Formula  Case  Method  d(H–Ga) at the defect (64-atom host supercell, 1 k-point) [angstrom]
AsGa  hydrogen-selenium pair (Hᵢ–Se_{As}), charge 0, C3v symmetry  HSE06 at r2SCAN's lattice  1.618